DFT results

HISS run on Al₃S₄ (space group Fd3̄m) (remark: doubtful: it includes the strain energy of another functional's geometry) finished: energy relative to the C2/m structure = -41.10 meV/atom
r²SCAN run on CoZrGe₂ (space group P4/nmm) finished: energy of formation = -0.51 eV per atom
GGA-PBEsol run on Bi₂CdO₆ (space group P3̄1m), at 7.5 GPa finished: density of states within about 0.2 eV of the Fermi level = 0.289 states/eV per atom
SCAN run on Ta4V6GeSi (space group P-3m1) (remark: doubtful: it includes the strain energy of another functional's geometry) finished: energy of formation = -0.30 eV per atom